Computed values

crystal; system; method; remark; result
rutile SnO2(110) hydroxylated to 4.7 terminal OH and 4.7 bridging OH per nm²; "O atom (in CH4InO; bonded to H and In; accepting 2 H bonds from O) of the adsorbed product of the step O-InMe2* + H2O → O-InMe(OH)* + CH4 (earlier: InMe3 binds at O-H and loses Me as CH4), adsorption density 0.78 nm⁻²"; HSE06 ΔSCF on r²SCAN+rVV10 geometries; "not checked against measurements; the product may have lower forms"; O 1s CLS relative to O coordinated to 2 H in an isolated H2O molecule -2.57 eV
a-GaZnO (Ga:Zn = 5:1); "O atom (neighbours Ga at 1.82 Å (which has 4 O), Ga at 1.89 Å (5 O), Zn at 2.02 Å (4 O); 2.53 Å from the defect) at an O vacancy holding one H (charge +1; as H on metal; the missing O was bonded to 2 Ga and 1 Zn; nearest metals Ga at 1.8 Å, Ga at 2.2 Å, Zn at 2.4 Å, Ga at 2.9 Å and Ga at 3.1 Å)"; r²SCAN ΔSCF; "not checked against measurements; a learned potential made the glass; without the cell's charged background, about 0.2 eV higher per unit of positive charge"; O 1s binding energy relative to the average for oxygen in the defect-free film -0.12 eV